Calculated properties

At the r²SCAN level, orthorhombic In9LaPd2Rh5 in Amm2, #38 shows a magnetization M of 0.0 Bohr magnetons per atom.

According to r2SCAN+rVV10, monoclinic Ba5Ge2S19Zr5 in P21, #4 has a magnetization M of 0.0 Bohr magnetons per atom.

At the r²SCAN level, tetragonal CaIr2Li2 in I4/mmm, #139 shows a magnetization M of 0.3 Bohr magnetons per atom.

According to r²SCAN, hexagonal ErMgTl in P-62m, #189 (remark: 4f moments left out) has a magnetization M of 0.0 Bohr magnetons per atom.

According to r2SCAN+rVV10, tetragonal TiNF (titanium nitride fluoride) in P4/nmm, #129 has a magnetization M of 0.0 Bohr magnetons per atom.

At the r2SCAN+rVV10 level, orthorhombic Ti2O3 (titanium sesquioxide) in Immm, #71 shows a magnetization M of 0.0 Bohr magnetons per atom.

According to r²SCAN, 2H-YCuO2 in P63/mmc has a magnetization M of 0.0 Bohr magnetons per atom.

At the r2SCAN+rVV10 level, monoclinic Br2OW in C2/m, #12 shows a magnetization M of 0.0 Bohr magnetons per atom.

According to r2SCAN+rVV10, orthorhombic ILiSnTe in Pmm2, #25 has a magnetization M of 0.0 Bohr magnetons per atom.

According to r2SCAN+rVV10, RbPo2 in I4/mmm has a magnetization M of 0.0 Bohr magnetons per atom.

At the GGA-PBEsol level, tetragonal BaCuFGe in P4/nmm, #129 shows a magnetization M of 0.0 Bohr magnetons per atom.

According to r²SCAN, orthorhombic AgPd2Sr2 in Immm, #71 has a magnetization M of 0.0 Bohr magnetons per atom.